compound; system; method; remark; result
Ce-substituted brookite TiO2 (1 Ce replacing Ti per 16 formula units); sp. gr. P1, zero external stress; r2SCAN+rVV10; "not checked against measurements; the brookite cell's phonons weren't tested"; "mean Ti–X distance (X = bonded atom) 1.945 Å; effective number of nearest neighbors around Ti 5.7; mean Ce–X distance (X = bonded atom) 2.192 Å; effective number of nearest neighbors around Ce 5.8"
In/Cl co-substituted anatase TiO2 with 1 In on the Ti sublattice and 1 Cl on the O sublattice per 16 f.u.; Pm-symmetry configuration, lowest in energy of those found, stress σ = 0; r2SCAN+rVV10; not checked against measurements; "mean Ti–X distance (X = bonded atom) 1.946 Å; min. Ti bond length 1.779 Å; effective number of nearest neighbors around Ti 5.7; Δr_max(Ti) from the ideal site 0.27 Å; mean In–X distance (X = bonded atom) 2.108 Å; min. In bond length 2.047 Å"
anatase TiO2 supercell of 32 formula units with 2 Ti replaced by Al and 1 O vacancy; lowest-energy arrangement identified, zero stress, space group C2/m; r2SCAN+rVV10; not checked against measurements; "mean Ti–X distance (X = bonded atom) 1.940 Å; min. Ti bond length 1.784 Å; effective number of nearest neighbors around Ti 5.9; Δr_max(Ti) from the ideal site 0.31 Å; mean Al–X distance (X = bonded atom) 1.835 Å; min. Al bond length 1.768 Å"